an isolated pair of neutral Pd and Os atoms (lowest electronic state found, relative to the separate atoms) was studied in scalar-relativistic ωB97M-V (remark: not checked against measurements), where its interatomic potential energy U(r) at r = 0.9 Å equals 410.7 eV and its interatomic potential energy U(r) at r = 1 Å equals 247.7 eV.
an isolated pair of neutral Ti and Ta atoms (lowest electronic state found, relative to the separate atoms) was studied in scalar-relativistic Hartree-Fock (remark: not checked against measurements; lacks spin-orbit coupling, which matters here), where its interatomic potential energy U(r) at r = 1 Å equals 136.5 eV, its interatomic potential energy U(r) at r = 1.1 Å equals 86.06 eV, its interatomic potential energy U(r) at r = 1.2 Å equals 54.66 eV, its interatomic potential energy U(r) at r = 1.3 Å equals 34.98 eV, its interatomic potential energy U(r) at r = 1.4 Å equals 22.06 eV and its interatomic potential energy U(r) at r = 1.5 Å equals 14.11 eV.